Simulation summary

Task: estimate the r²SCAN result for Au5AlSn (C2/c, No. 15).
Answer: Fermi-level density of states 0.31 per eV per atom

Q: What does r²SCAN give for Tm2Fe2Si2C (C2/m, No. 12)?
A: The Fermi-level density of states is 0.34 per eV per atom.

Q: What does r²SCAN give for CrNiPdPt (I-4m2, No. 119)?
A: The Fermi-level density of states is 0.90 per eV per atom.

Q: What does r²SCAN give for Ti6CuGa5 (Cmmm, No. 65)?
A: The Fermi-level density of states is 0.62 per eV per atom.

Q: What does r²SCAN give for BaNiCuP2 (I-4m2, No. 119)?
A: The Fermi-level density of states is 0.59 per eV per atom.

Task: estimate the r²SCAN result for NiRhPdPt (I-4m2, No. 119).
Answer: Fermi-level density of states 0.93 per eV per atom

Q: What does r²SCAN give for Sr2Cu3AuSn4 (P-4m2)?
A: The Fermi-level density of states is 0.37 per eV per atom.

Task: estimate the r²SCAN result for MnFe3 (Pm-3n, No. 223).
Answer: Fermi-level density of states 0.35 per eV per atom

Task: estimate the r²SCAN result for Hf4CuAlN2 (P-6m2, No. 187).
Answer: Fermi-level density of states 0.39 per eV per atom

Task: estimate the r²SCAN result for V7Ni6 (R-3m, No. 166).
Answer: Fermi-level density of states 0.90 per eV per atom

Task: estimate the r²SCAN result for CeAlSi2 (P-3m1, No. 164).
Answer: Fermi-level density of states 0.38 per eV per atom

Task: estimate the r²SCAN result for Ti4CN (P2/m, No. 10).
Answer: Fermi-level density of states 0.71 per eV per atom

Task: estimate the r²SCAN+U+rVV10 result for HgVCl3 (P-1).
Answer: Fermi-level density of states 0.40 per eV per atom

Task: estimate the r²SCAN+rVV10 result for Y6MnSb2 (P-62m, No. 189).
Answer: Fermi-level density of states 0.31 per eV per atom

Q: What does r²SCAN give for CuZn5 (Pmma, No. 51)?
A: The Fermi-level density of states is 0.17 per eV per atom.

Q: What does r²SCAN give for 5H-CaAlSi (P-6m2, No. 187)?
A: The Fermi-level density of states is 0.36 per eV per atom.